Calculations on a surface Ir atom (bonded to 9 Ir, and to Mo of the adsorbate; 0.1 Å above the adsorbate-free surface's top heavy atom; one of 2 alike) beside the adsorbed product of the step MoO2Cl* → MoO2* + Cl* (earlier: MoO2Cl2 dissociates at its bond to Cl) on bare Ir(111) (coverage 0.98 per nm²) with PBEsol ΔSCF on r²SCAN+rVV10 geometries (remark: its lab check passed, but had no case like this; the product may have lower forms) yield an Ir 4f7/2 binding energy (referenced to the Fermi level, calibrated to one measured line) of 60.52 eV and a XPS chemical shift of Ir 4f7/2 from the substrate component of -0.29 eV.